- diamond-cubic Ge in Fd-3m, substitutional W impurity, at the measured lattice, charge 0, spin 1, about Td symmetry, nucleus: Ge with 3 Ge at 2.45 Å and 1 W at 2.48 Å, 2.48 Å from the atom with the most spin, mean of 4 alike: PBEsol on HSE06 geometries (remark: the isotropic part lacks core polarization) isotropic component of the germanium-73 hyperfine tensor 11.5 MHz, ⁷³Ge anisotropic hf coupling A_aniso (A∥ = A_iso + 2A_aniso) 0.41 MHz
- zinc-blende SiGe, substitutional P impurity at the Ge site paired with a substitutional Sb impurity at the Si site, an ordered alloy, charge +1, spin 1/2, about C3v symmetry, nucleus: Ge with 4 Si at 2.39 to 2.40 Å, 8.19 Å from the atom with the most spin, mean of 3 alike: HSE06 (remark: the isotropic part lacks core polarization) isotropic component of the germanium-73 hyperfine tensor -12.0 MHz, ⁷³Ge anisotropic hf coupling A_aniso (A∥ = A_iso + 2A_aniso) -0.56 MHz
- rutile GeO2, substitutional F impurity at the O site paired with an O vacancy defect, charge 0, spin 1/2, about C2v symmetry, nucleus: Ge with 4 O at 1.87 to 1.99 Å, with the most spin, mean of 2 alike: r2SCAN on HSE06 geometries (remark: the isotropic part lacks core polarization) isotropic component of the germanium-73 hyperfine tensor -800 MHz, ⁷³Ge anisotropic hf coupling A_aniso (A∥ = A_iso + 2A_aniso) -4.60 MHz